Computed values

NiCl₂ on Al/Ni-terminated NiAl(110) in the presence of preadsorbed CH₃CH(CH₂)CH₃ (3.2 × 10¹⁴ cm⁻²), 0.94 nm² cell; rev-vdW-DF2 (remark: it may split as it lands); shortest bond from adsorbate Ni to surface Al 2.31 Å; shortest bond from adsorbate Ni to surface Ni 2.58 Å; shortest bond from adsorbate Cl to surface Ni 2.37 Å; Ni-Cl bond length within the adsorbate 2.15 Å